Computed values

aqueous [Sb(C4H3O6)(OH)]⁻, distorted trigonal pyramidal, singlet, ligand bound by 1 alcohol O and 1 carboxyl O, protonated at alcohol O; ligand, in any protonation state: L-tartrate / ωB97M-V/SMD//B3LYP-D4 with no outer waters / Wiberg bond order from Sb to the ligand's alcohol O 0.67 / Wiberg bond order from Sb to the ligand's carboxyl O 0.53 / Wiberg bond order from Sb to hydroxide 0.79